First-principles data

Q: What does r2SCAN meta-GGA give for orthorhombic Mg3In2AlP3Se2S [No. 31]?
A: The formation energy is -0.95 eV/atom.

Q: What does r2SCAN+rVV10 give for monoclinic Cs7In8Sb8As3Te [No. 4]?
A: The mean surface energy of the equilibrium shape is 0.38 J/m² and the flatness of the equilibrium shape is 1.33.

Q: What does revTPSS give for cubic Nb6BiTe [No. 200]?
A: The volume is 18.4 Å³/atom.

Task: estimate the r2SCAN+U result for rhombohedral MnHfO3 [No. 161].
Answer: lowest optical vibration at Γ 125 cm⁻¹

Q: What does r2SCAN meta-GGA give for the (210) facet of tetragonal HfZr2Ge [No. 86]?
A: The work function is 3.73 eV.

Task: estimate the r2SCAN+D4 result for the (10-12) facet of trigonal Sb8Te [No. 164].
Answer: work function 4.56 eV

Task: estimate the a fit to the RPA's screening (on r2SCAN's bands) result for monoclinic CuZnGa2Si3BN8 [No. 7].
Answer: inverse range of the screening 1.46 Å⁻¹

Task: estimate the r2SCAN+rVV10 result for In2AsP [I-42d].
Answer: formation energy -0.35 eV/atom

Q: What does r2SCAN meta-GGA give for Sr2Bi [P4/nmm]?
A: The largest atomic moment is 0.21 μB, the magnetisation is 0.00 T and the lead of parallel spins over the best other order is -6 meV per magnetic atom.

Q: What does r2SCAN meta-GGA give for rhombohedral In2Zr6P3S6 [No. 155]?
A: The density is 4.61 g/cm³, the energy above competing phases is 67 meV/atom, the cohesive energy is 5.36 eV/atom and the states at Fermi level is 0.20 per eV per atom.

Task: estimate the HSE06 hybrid DFT result for triclinic La24V7O45(BO3) [No. 1] (remark: the magnetic order is undecided).
Answer: magnetic moment 0.17 μB/atom

Q: What does DD-r2SCANH with spin-orbit coupling give for orthorhombic CsZn2AlTe4 [No. 20]?
A: The calculated band gap is 2.54 eV.

Task: estimate the HSE06 (on a learned potential's structures, which DFT didn't relax again where its forces were small, with any size correction from that potential's own relaxations, and in HSE06's lattice) result for Bi2O3 [P-421c].
Answer: migration barrier for interstitial Cu along the easiest path, by HSE06 0.48 eV

Q: What does r2SCAN meta-GGA give for triclinic K4Ta2Se9 [No. 1]?
A: The shear modulus is 6 GPa and the Young's modulus is 15 GPa.

Q: What does r2SCAN+rVV10 give for tetragonal VGa2Al [No. 139]?
A: The formation energy is -0.25 eV/atom.

Task: estimate the r2SCAN meta-GGA result for trigonal Hf3InPbB4 [No. 156].
Answer: bulk modulus 129 GPa